{"formula": "Cu", "sg": "Fm-3m", "case": "cleavage through a sheet of Fe on Cu sites in the (111) plane, 4.52 Fe per nm² or 1 per 4 primitive cells of the plane, neutral cell, cut between atomic planes 2.06 Å apart", "xc": "r2SCAN", "unrelaxed separation energy at an opening displacement of 2.2 Å [J m-2]": 2.941, "energy per unit area to pull the two halves far apart without relaxation [J m-2]": 3.228}
{"formula": "Co", "sg": "P6₃/mmc", "case": "(0001) cleavage through a layer of substitutional Ge on Co sites, 4.78 Ge atoms/nm² (1 per 4 primitive surface cells), charge-neutral supercell, cleaved between atomic layers 1.98 Å apart", "xc": "PBEsol", "unrelaxed separation energy at an opening displacement of 2.2 Å [J m-2]": 4.083, "energy per unit area to pull the two halves far apart without relaxation [J m-2]": 4.364}
{"formula": "Al", "sg": "Fm-3m", "case": "cleavage through a sheet of interstitial H in the (111) plane, 1.61 H per nm² or 1 per 9 primitive cells of the plane, neutral cell, cut between atomic planes 2.30 Å apart", "xc": "r2SCAN", "unrelaxed separation energy at an opening displacement of 0.25 Å [J m-2]": 0.147, "unrelaxed separation energy at an opening displacement of 0.45 Å [J m-2]": 0.382, "unrelaxed separation energy at an opening displacement of 0.65 Å [J m-2]": 0.628, "unrelaxed separation energy at an opening displacement of 0.9 Å [J m-2]": 0.894, "unrelaxed separation energy at an opening displacement of 1.4 Å [J m-2]": 1.263, "unrelaxed separation energy at an opening displacement of 2.2 Å [J m-2]": 1.551}
{"formula": "Rh", "sg": "Fm3̄m", "case": "(111) cleavage, interlayer spacing 2.19 Å at the cleavage plane", "xc": "r2SCAN", "unrelaxed separation energy at an opening displacement of 0.15 Å [J m-2]": 0.176, "unrelaxed separation energy at an opening displacement of 0.3 Å [J m-2]": 0.585, "unrelaxed separation energy at an opening displacement of 0.45 Å [J m-2]": 1.091, "unrelaxed separation energy at an opening displacement of 0.6 Å [J m-2]": 1.605, "unrelaxed separation energy at an opening displacement of 0.8 Å [J m-2]": 2.235, "unrelaxed separation energy at an opening displacement of 1.05 Å [J m-2]": 2.886}